First-principles data

[GAM] GaBiSe2 [R-3m]: E_form = -0.3 eV atom⁻¹
[RPA@r2SCAN] LaPt3B [No. 99]: E_form = -0.9 eV atom⁻¹
[r2SCAN+D3(BJ)] C8H6Cl2N2 [No. 29]: E_form = -0.1 eV atom⁻¹
[rev-vdW-DF2] Hf3SSe3Te2 [No. 8]: E_form = -1.2 eV atom⁻¹